| Formula | System | Theory | Remark | Result |
|---|---|---|---|---|
| the reaction SiH3CH3* → CH3* + SiH3* on Co/Si-terminated CoSi(100) precovered with 4.3 PF3 per nm² | 1.17 nm² cell | harmonic transition-state theory on rev-vdW-DF2 | this method missed its lab check on clean surfaces' barriers | log10 of the forward rate constant in s⁻¹ (200 °C) -2.2; log10 of the forward rate constant in s⁻¹ (300 °C) 0.3; log10 of the forward rate constant in s⁻¹ (400 °C) 2.1; log10 of the backward rate constant in s⁻¹ (300 °C, per site at unit coverages) 1.6; log10 of the reaction probability per collision from the gas (300 °C, if the layer doesn't block it) -7.0 |
| free-standing (0001) film of hexagonal La2O3, space group P-3m1, 4 cation layers thick | indexed on a 3.9 × 3.9 × 6.1 Å cell, 2×2 cell, with 3 × (O replaced by NH) on each face per 53 Å² cell | one-shot HSE06 on r2SCAN+rVV10 orbitals and geometries | not checked against measurements | surface energy (mean of both faces, relative to the crystal and free NH3 and H2O at 0 K) 2.2 J/m2; energy relative to the bulk hexagonal (P-3m1) phase and free NH3 and H2O at 0 K 918.5 meV per cation; energy change from the bare film (per O replaced by NH, taking up NH3 and giving off H2O, negative if favorable) 1.646 eV |
| F-terminated m-HfO2(-111) (18.3 F nm⁻²) | Cl atom (bonded to Zr, and to Hf of the surface) of intact adsorbed ZrCl4, coverage 0.76 per nm² | r2SCAN ΔSCF on r2SCAN+rVV10 geometries | its lab check passed, but had no case like this; the surface is metastable, as it has a lower form; partly dissociated, with a bond stretched by over 18% | core-level Cl 2p3/2 binding energy (from the vacuum level of the adsorbate-free surface, calibrated to one measured line) 204.75 eV |
| α-cristobalite SiO2(101) at a hydroxyl coverage of 4.9 nm⁻² (one OH per silanol Si) | reaction O-ZrI3* + H2O → O-ZrI2(OH)* + HI (co-reactant's ligand exchange; following O-H* + ZrI4 → O-ZrI3* + HI; the grafted Zr is bonded to one O and one OH of the surface), 1.63 nm² cell | r2SCAN+rVV10 | - | highest occupied level of the slab (after the step, with any gaseous product gone, relative to vacuum) -6.87 eV; lowest unoccupied level of the slab (after the step, with any gaseous product gone, relative to vacuum) -3.46 eV; change in the cell's outward dipole (after the step, with any gaseous product gone, from the surface before the step) 0.19 e Å |